DFT results

VS (Pnma, no. 62) was studied in DFT-LDA, where its spin-fluctuation repulsion μ_s equals 0.67.